We ran r²SCAN on niobium nitride (Nb₇N₉) [P3₁21] and found that its formation energy from the elements is -1.16 eV per atom.

When PrB₂C₂ [P4/mbm] is calculated with r²SCAN, the formation energy from the elements is -0.48 eV per atom.

When AgAsS₂ [P1̄] is calculated with r2SCAN+rVV10, the calculated density is 4.71 g/cc, the energy relative to competing phases is 17 meV/atom and the E_coh per atom is 3.26 eV per atom. Measurements on AgAsS2 (smithite, C2/c) find a density of 4.926 g/cm³ (calculated from measured cell, X-ray).

When strontium mercury oxide (Sr₇HgO₈) [Fm3̄m] is calculated with HSE06, the calculated VBM–CBM gap is 2.67 eV.

When strontium tin oxide (Sr₃SnO) [P6₃/mmc] is calculated with r2SCAN+rVV10, the volume per atom is 27.2 Å^3/atom.

We ran r²SCAN on the Ti-Hg compound Ti₅Hg₄ [I4/mmm] (remark: the magnetic order is undecided) and found that its maximum local magnetic moment is 0.96 μ_B, its J_s is 0.00 T, its magnitude of the spin polarisation P at the Fermi energy is 0.00 % and its ferromagnetic stabilization energy relative to the lowest competing magnetic order is 0.0 meV per magnetic atom.

When CdIn32Sn8S31 [P1] is calculated with r²SCAN, the calculated density is 4.83 g/cc, the energy relative to competing phases is 18 meV/atom and the E_coh per atom is 3.34 eV per atom.

When nickel zirconium telluride (NiZrTe) [P4/nmm] is calculated with r²SCAN, the magnetic moment per atom is 0.00 μB per atom.

We ran r²SCAN on interstitial C in ScNi4As2 [Cmmm] and found that its binding energy of a single interstitial C atom is -0.85 eV, its effective volume of one added carbon atom is 8.3 Å^3 and its C-induced change in net cell magnetic moment (one atom added) is 0.00 μ_B.

We ran r²SCAN on Lu6Os6Ga16Si [R3m] and found that its volume per atom is 17.3 Å^3/atom.

When selenium(IV) oxide [Pbcm] is calculated with r²SCAN, the optical dielectric constant calculated with r2SCAN is 3.70.

When Sr₁₆Ge₃As₂Te₇ [P1] is calculated with r2SCAN+rVV10, the energy relative to competing phases is 29 meV/atom.

When ordered Cs₀.₅K₁.₅Ba₄O₅ [P3̄m1] is calculated with r2SCAN+rVV10, the volume per atom is 22.3 Å^3/atom.

We ran r2SCAN+U+rVV10 on the (010) surface of NiWO4 [P2/c] and found that its semilocal electron affinity χ = E_vac − E_C is 3.80 eV and its semilocal ionization energy is 6.92 eV.

When cadmium aluminum boride (Cd₃Al₇B₁₂) [P6̄m2] is calculated with r²SCAN, the volume per atom is 10.7 Å^3/atom.

When Y₄SrSi₃O₁₃ [P3̄] is calculated with r²SCAN, the energy gain on self-trapping of an excess electron is 0.56 eV, the electron polaron level below the CBM is 2.43 eV and the depth of the self-trapped electron level on Y is 2.43 eV.

When sodium magnesium gallium sulfide (NaMg₆GaS₈) [Fm3̄m] is calculated with derived from HSE06, and from the study of doping limits (r2SCAN, against HSE06's band edges), the width of the Fermi-level window between the doping limits is 0.81 eV.

When F-site O (OF) in palladium tetrafluoride [Fdd2] is calculated with the study of a defect (r2SCAN+rVV10, along one configuration coordinate), the room-temperature linewidth of the acceptor emission band is 0.20 eV.

We ran r²SCAN on the Mn-Ga compound MnGa₃ [P4₂/mnm] and found that its lowest antisite pair formation energy is 1.74 eV.

We ran r²SCAN on CoRhSi [Pnma] and found that its formation energy from the elements is -0.55 eV per atom.

When Zr₄C₃As [P6₃/mmc] is calculated with PBEsol, the bulk modulus is 200 GPa.

When TiGaScZnO₆ [P2/m] is calculated with r²SCAN, the calculated E_g^dir is 3.19 eV.

When cesium tin telluride (Cs₄Sn₂Te₇) [C2] is calculated with r2SCAN+rVV10, the magnetic moment per atom is 0.00 μB per atom.

We ran LDA on Mg15BeO16 [F-43m] and found that its magnetic moment per atom is 0.00 μB per atom.